Simulation summary

Crystal, Case, Functional, Remark, Result
pristine titanium (0001) substrate, "C atom (in C5HF4O2; bonded to 2 C and O, and to Ti of the surface) of reacted hexafluoroacetylacetone (enol) (split into C5HF4O2 (on Ti), 2 × F (on Ti) and H (on Ti)), coverage 0.84 per nm²", r2SCAN+rVV10, other products may be lower, shortest C–C bond length 1.34 Å; length of the longest carbon–carbon bond 1.48 Å; C–O bond length 1.39 Å; distance from adsorbate C to the bonded surface Ti atom 2.42 Å; height z (z = 0 at the top heavy atom of the adsorbate-free surface) 2.3 Å
α-cristobalite SiO₂(101) surface with 4.9 single silanol groups per nm², "C atom (in C8H21N2Sn; bonded to 3 C and Sn) of the adsorbed product of the step O-H* + Sn(tBu)(NMe2)3 → O-Sn(tBu)(NMe2)2* + HNMe2, coverage 0.61 per nm²", r2SCAN+rVV10, the product may have lower forms, shortest C–C bond length 1.52 Å; length of the longest carbon–carbon bond 1.53 Å; C–Sn bond length 2.20 Å; height z (z = 0 at the top heavy atom of the adsorbate-free surface) 2.2 Å